First-principles data

With DD-r2SCAN, we obtain for Pb on Ga's site in wurtzite GaN (P63mc) (in its lowest form at each charge) (remark: not checked against measurements) a donor level (+/0) above E_v of 2.90 eV, a pressure coefficient of ε(+1/0) − E_V of 19 meV/GPa and a pressure derivative of the (+1/0) level depth below the conduction-band minimum of 19 meV/GPa.
With DFT-HSE06, we obtain for Cr replacing Zr in HZO (HfZrO₄) (No. 4) (ordered alloy) (remark: a charge may not be stable; less sure for a partly filled d or f shell; the host's gap may be too narrow; this method missed its lab check) a double acceptor level (-/2-) above E_v of 4.22 eV and a double acceptor level (-/2-) below E_c of 1.53 eV.
Calculations on N_O in a-In₂O₃ (at an O site with original In–O bond lengths of 2.04, 2.05 and 2.10 Å) with DFT-HSE06 (remark: a learned potential made the glass; not checked against measurements, and a related check on crystals missed; one site in one model; may include the glass's own relaxation) yield a transition level (+/-) above E_v of 2.05 eV.
Calculations on Au on Si's site in α-Si3N4 (P31c) (on the 6c site with 4 N neighbours at a mean 1.74 Å) with G0W0 from r2SCAN + r2SCAN relaxation energies (remark: spin-orbit coupling matters here, and is left out; less sure for a partly filled d or f shell; the host's gap may be too narrow; not converged with the cell's size; not checked against measurements) yield a donor level (+/0) above E_v of 0.94 eV.